Simulation summary

Task: estimate the mBEEF result for the (010) surface of PdAg4Sn (space group C2/m) (8.5 Å film).
Answer: work function φ 4.51 eV

Q: What does LDA give for a (110)-oriented film of Zr₂NbAg (film thickness ~7 Å)?
A: The work function φ is 3.91 eV.

Q: What does optB88-vdW give for a (100)-oriented surface of MgLaSn (space group P4/nmm) (film thickness 13.8 Å)?
A: The work function φ is 3.12 eV.

Q: What does PBEsol give for a (100)-oriented surface of GaAl₄N₂P₃ (space group I-4m2) (film thickness 5.4 Å)?
A: The work function φ is 4.75 eV.